| Crystal | Space group | System | Functional | Remark | Result |
|---|---|---|---|---|---|
| Hf0.5Zr0.5O2 (polar orthorhombic Pca2₁) doped with Be on 3.12% of the cation sublattice and charge-balanced by vacancies on 1.56% of O sites | - | (111) film, biaxial strain ε = -2%, one Zr16Hf15BeO63 quasirandom cell, lowest-lying unconstrained +P to −P path found, 32 f.u. | HSE06 on r²SCAN+rVV10 geometries | not checked against measurements | ferroelectric switching energy barrier 17.2 meV per formula unit |
| AlH3(N(CH3)3) adsorbed on Al/Ni-terminated NiAl(110) precovered with 1.2 iPr-dad per nm² | - | 1.64 nm² cell, iPr-dad: 1,4-diisopropyl-1,4-diazabutadiene | RPBE//rev-vdW-DF2 | the same calculation in rev-vdW-DF2 missed its lab check on clean surfaces | adsorption energy ΔE_ads (exothermic negative) -0.12 eV |
| gaseous TaH4Cl | - | - | ωB97X-D3(BJ) | - | electric dipole moment 1.27 D |
| AbC BaC-stacked ZrSSe on ZrS2, with ZrSSe ordered Se-Zr-S from the bottom | - | atomic planes listed from the bottom, A/B/C for anions, layers strained to share one in-plane unit cell | HSE06-D3(BJ) on r²SCAN+rVV10 geometries | not checked against measurements; sensitive to the layer spacing, which this method didn't relax | relative stacking energy (AbC AcB set to zero) 1.56 meV per unit cell |
| non-crystalline In–Ga–Zn oxide with [In]:[Ga]:[Zn] = 5:1:3 | - | O atom (bonded to 2 In and 2 Zn; 3.34 Å from the defect) at an O vacancy with one H 3.0 Å away (charge -1; as H on metal; the missing O was bonded to 1 Ga and 2 Zn; the metals nearest to the vacant site are Ga at 1.6 Å, Zn at 1.7 Å, Zn at 2.0 Å, Zn at 3.0 Å and Zn at 3.2 Å) | LAK on r²SCAN geometries | such values missed their lab check; a learned potential made the glass; it may ionize in a larger cell; metals trap two of the electrons, and in HSE06 such forms are almost never as stable as charge +1; the sign means little, as η is near 1 | ¹⁷O quadrupole coupling constant (C_Q) -1.54 MHz |
| polar orthorhombic (Pca21) ZrO2 with Ba on 6.25% of the cation sites and compensating vacancies on 3.12% of the O sites | - | clamped to the polar phase's (111) plane at 0% biaxial strain, in its own lowest orientation, one quasi-random Zr30Ba2O62 cell | HSE06 on r²SCAN+rVV10 geometries | not checked against measurements | calculated bandgap (counting any defect levels) 5.21 eV |
| Hf(N(CH3)2)3Cp/HfN(100) (Hf/N termination) | - | - | rev-vdW-DF2 | this method missed its lab check; some starts fell apart, so it may be short-lived | formation energy referenced to the free CpHf(N(CH3)2)3 molecule -2.34 eV; ΔE_form (ref. Hf(s), CH4(g), NH3(g), H2(g)) 6.75 eV |
| monoclinic hafnium(IV) oxide | - | Ni_{i}, spin-polarized, total moment 1 μB at charge state +1 and 0 μB at charge state 0 | HISS | a lower electronic state was found; the host also self-traps holes; such values missed their lab check | vertical emission energy for radiative hole capture at charge state 0 3.62 eV |
| missing nitrogen atom with 2 added fluorine atoms near the GaN(0001)/Al2SiO5 interface | - | 1.5 Å from the Al2SiO5/Ga-face GaN(0001) interface (interface 1), on the GaN side | HSE06 | one site in one model; shallow levels aren't counted | thermodynamically stable charge state for all Fermi levels in the GaN gap 1 e |
| m-HfO2(010) sandwiched by Pt(111) electrodes | - | Hf atom (bonded to 7 O at 2.03 to 2.57 Å; bonded to the added O; 2.9 Å into the monoclinic HfO2(010) from the electrode's outer plane) at interstitial O (1.9 Å into the monoclinic HfO2(010) from the electrode's outer plane) in a stack | PBEsol ΔSCF on r²SCAN geometries | atoms' shifts narrowly missed their lab check; one small model of the interface; the shift's zero is unsure by a few tenths of an eV; the frozen core made Hf's shifts 21% too large in test molecules | Hf 4f core-level shift relative to the mean binding energy 3 to 5.5 Å from the metal in defect-free monoclinic HfO2(010) -0.46 eV; initial-state contribution to the Hf 4f core-level shift relative to the average line 3 to 5.5 Å from the metal in defect-free monoclinic HfO2(010) -0.23 eV; final-state binding-energy shift ΔE_final of Hf 4f w.r.t. the site average in pristine m-HfO2(010) at a distance of 3 to 5.5 Å from the metal -0.23 eV |
| titanium monoaluminide | P4/mmm | freestanding [100]-oriented nanowire, 1.01 nm in diameter,, Al10Ti10 repeat unit of 20 atoms, indices of the 4-atom cell | r²SCAN | this method missed its lab check on elements' work functions; magnetic here, unlike the bulk, perhaps spuriously | WF 3.57 eV |
| single Sn-for-Ti substitution 2.8 Å deep in the Si/Ti-terminated C54-TiSi2(131) slab | - | unit cell with a < b < c | r²SCAN+rVV10 on rescaled rev-vdW-DF2 geometries | the same calculation in rev-vdW-DF2 missed its lab check on pure metals | ΔE_sub for host + α-Sn(s) → Sn-substituted host + Ti(s) 4.52 eV; segregation energy relative to the equivalent site 4.6 Å below the surface (negative if this site is favored) 0.13 eV |
| N2O* → NO* + N* step on iridium(111) carrying 2.5 preadsorbed N,N'-dimethylacetamidinate (Me-amd) ligands per nm² | - | 1.61 nm² cell, Me-amd: N,N'-dimethylacetamidinate | harmonic transition-state theory on rev-vdW-DF2 | this method missed its lab check on clean surfaces' barriers; the barrier may be too high, as the path starts above the reactants' lowest state | base-10 logarithm of the forward reaction rate constant in s⁻¹ at 200 °C 5.7; base-10 logarithm of the forward reaction rate constant in s⁻¹ at 300 °C 6.9; base-10 logarithm of the forward reaction rate constant in s⁻¹ at 400 °C 7.8; log10(k_rev/s⁻¹) at 300 °C, per site at unit coverages -2.7; log10(reaction probability per collision from the gas) at 300 °C, site blocking by the layer ignored -0.5 |
| amorphous InZnO_x (In/Zn = 1/2) | - | Zn atom (bonded to 4 O at 1.93 to 2.07 Å), quenched, defect-free, sample ID 5 | r²SCAN with semicore states | such values missed their lab check; a learned potential made the glass | ⁶⁷Zn quadrupolar coupling constant C_Q -16.9 MHz |
| the reaction Mo((CH3)3CN)2(N(CH3)2)2* → Mo((CH3)3CN)2(N(CH3)2)* + N(CH3)2* on Mo/Si-terminated tetragonal MoSi2(110) | - | - | r²SCAN+rVV10//rev-vdW-DF2 | this method puts whole depositions too far uphill | energy of reaction with all species adsorbed separately -1.06 eV |
| near-interfacial H_i defect in an a-La2O3/a-SiO2 stack | - | in amorphous La2O3, 5.5 Å away from interface 1, relaxed coordination 1 × La + 1 × O in charge state +2 and 4 × La in charge state -1 | HSE06 | one site in one model; this method missed its lab check | isotropic O-17 hyperfine coupling constant of the atom with the largest spin density, charge state +2 -83.6 MHz |
| bcc Mo symmetric tilt Σ9 (221)/[1-10] GB with Ar solute | - | Γ = 1/0.89 atoms/nm² | RPBE | the same calculation in r2SCAN missed its lab check | E_seg at the most favorable segregation site, relative to a substitutional site in bulk Mo (negative if bound) -2.58 eV |
| reconstructed OH-terminated amorphous SiO2 after addition of HF at 2.8 per nm² | - | recoil ejection of SiF2 from the surface, recoil group: whole SiF2, direction: outward normal, Si-O bonds to surface: 2, depth of group's Si below highest atom: 3.09 Å, cell: 1.45 nm², temperature: 0 K | r²SCAN molecular dynamics | not checked against measurements; a learned potential made the glass; the threshold for a recoil of one of its atoms alone could be quite different | threshold kick energy for the Si to escape as SiF2O 20.2 eV |
| amorphous InGaZnO4 of low density (5.53 g/cm³) | - | O atom (bonded to 1 Ga and 2 Zn; 3.21 Å from the defect) (the lower in coupling of 2 such) at two interstitial H from a split H2 (charge 0; as one H on metal and a hydroxyl; the metals nearest to either H are Zn at 1.7 Å, Zn at 1.7 Å, Zn at 2.3 Å, Ga at 2.4 Å and Ga at 2.6 Å) | HSE06 on r²SCAN geometries | such values missed their lab check; a learned potential made the glass | ¹⁷O quadrupole coupling constant (C_Q) 3.68 MHz |
| gaseous BiPh2 | - | name: diphenylbismuth | binary-encounter-Bethe (BEB) theory on G0W0 levels//ωB97X-D3(BJ) | not checked against measurements | total cross section for ionization by electron impact at 50 eV 32.9 Å²; total cross section for ionization by electron impact at 70 eV 33.9 Å²; total cross section for ionization by electron impact at 100 eV 32.3 Å²; total cross section for ionization by electron impact at 200 eV 24.9 Å²; total cross section for ionization by electron impact at 500 eV 14.3 Å²; total cross section for ionization by electron impact at 1000 eV 8.60 Å² |
| amorphous In-Ga-Zn oxide (In:Ga:Zn = 2:1:3) | - | O atom (bonded to 2 In and 1 Zn; 2.99 Å from the defect) at an O vacancy holding one H (charge -1; as H on metal; the missing O was bonded to 3 In; nearest metals In at 2.1 Å, In at 2.6 Å, In at 2.6 Å, Ga at 2.6 Å and Ga at 3.1 Å) | r²SCAN | such values missed their lab check; a learned potential made the glass; the structure isn't a minimum in HSE06; it may ionize in a larger cell; metals trap two of the electrons, and in HSE06 such forms are almost never as stable as charge +1 | ¹⁷O quadrupole coupling constant (C_Q) 5.15 MHz; η (EFG) 0.25 |
| amorphous InGaO_x (In/Ga = 1/2) | - | O atom (bonded to 2 In and 2 Ga; 3.96 Å from the defect) at an O vacancy holding one H (charge -1; as H on metal; the missing O was bonded to 1 In and 2 Ga; nearest metals Ga at 1.6 Å, In at 1.7 Å, Ga at 2.1 Å, Ga at 3.2 Å and Ga at 3.8 Å) | HSE06 on r²SCAN geometries | such values missed their lab check; a learned potential made the glass; metals trap two of the electrons, and in HSE06 such forms are almost never as stable as charge +1 | ¹⁷O quadrupole coupling constant (C_Q) -4.00 MHz |
| vacancy of Sn beside an adatom of H in free-standing monolayer 1T-SnS2 | - | - | dielectric-dependent range-separated hybrid r²SCAN | a charge is only barely stable; such values missed their lab check | charge-state transition level (-1/-2) referenced to the VBM 3.56 eV; charge-state transition level (-1/-2) under the CBM 0.02 eV; vacuum-aligned ε(-1/-2) -4.46 eV |
| rhombohedral barium metatitanate | - | Sc_{Ba} | DD-RSH-CAM | less sure for a partly filled d or f shell; this method missed its lab check | charge-state transition level (+1/0) referenced to the VBM 3.85 eV; charge-state transition level (+1/0) under the CBM 1.34 eV |
| perovskite SrTiO3 with 4 Sr replaced by Ba in a supercell of 8 formula units | - | one quasi-random cell, (110) film at -2% biaxial strain, space group Ama2, pseudocubic axes a ≤ b | r²SCAN+rVV10 | not checked against measurements; for one orientation of the dopants; the cell is polar, so this may be a frozen ferroelectric's response; omits the quantum motion that keeps real SrTiO3 non-polar; includes local shifts around the defects | polarization P from ionic displacements and formal charges 16.5 μC cm⁻² |
| bare Si0.5Ge0.5(100) in the p(2×2) buckled-dimer reconstruction | - | reacted AlMe2(OiPr) (split into C4H10AlO (on Ge and Si) and CH3 (on Si)), θ = 0.82 nm⁻² | r²SCAN on r²SCAN+rVV10 geometries | one random arrangement of the alloy; other products may be lower | adsorbate-induced vacuum level shift relative to the adsorbate-free surface -1.13 eV |
| TaCl5 on TaSi2(10-12) with Si termination and an Ta precoverage of 17.7 per nm² | - | surface cell area 1.53 nm² | rev-vdW-DF2 | the surface itself rearranges; an adsorbed state may be short-lived; it may split as it lands; the layer has a lower arrangement that the search missed | net QTAIM charge on the adsorbate -1.75 e; work function change upon adsorption, ΔΦ 0.55 eV; ω_max of the adsorbate (harmonic) 303 cm^-1 |
| initially unpassivated, dimerized silicon (100) in the buckled p(2×2) structure, after adsorbing 5.1 iodine atoms per nm² | - | reaction 1/2 I2(g) → I(surface), 1.18 nm² surface cell | RPA@PBEsol//r²SCAN+rVV10 | r2SCAN+rVV10 missed its lab check on metals | coverage-averaged reaction energy, 0 → this coverage -1.88 eV |
| rutile SnO2 | P42/mnm | Al on Sn's site next to Sb on Sn's site, in its lowest form at each charge | DD-r²SCAN | not checked against measurements | Ω_rel at q = 0 -10.3 Å^3; slope of the defect formation energy versus biaxial strain in the (001) plane (tensile positive) for charge state 0 134 meV/%; ∂E_form/∂ε for [100] uniaxial loading with free lateral relaxation, tensile strain positive, charge 0 27 meV/% |
| pristine aluminum (100) surface | - | one impact of a neutral 25 eV Ar atom, incident at 90° to the surface plane, undeflected path 1.06 Å from one Al and 1.96 Å from a second, both in the topmost layer, target temperature 0 K, depth increasing inward from the highest host atom | r²SCAN molecular dynamics | one trajectory, not a mean | lattice kinetic energy of the slab at time 326.5 fs 3.73 eV |
| diffusion of the Si self-interstitial along the Σ11 (113)[1-10] symmetric tilt grain boundary in fluorite CoSi2 | - | - | RPBE | not checked against measurements; the defect's lowest form includes an antisite, and might come apart | point-defect segregation energy from bulk CoSi2 (negative if exothermic) -0.13 eV |
| w-aluminium nitride | - | (O_{N} + Ti_{Al}) complex, charge +1, spin 1/2, about Cs symmetry, nucleus: Al with 4 N at 1.87 to 1.91 Å, 2.98 Å from the atom with the most spin, mean of 2 alike | HSE06 | - | ²⁷Al quadrupolar coupling constant 4.16 MHz; quadrupole asymmetry parameter 0.86; Voronoi spin population of the atom 0.002 electrons |